Simulation summary

one Br atom on free-standing graphene with a six-atom hole (one ring), where it lands / r²SCAN+rVV10 / largest counter-aligned local moment, magnitude within its PAW sphere: 0.56 μ_B / largest site-projected magnetic moment, absolute value within its PAW sphere: 0.56 μ_B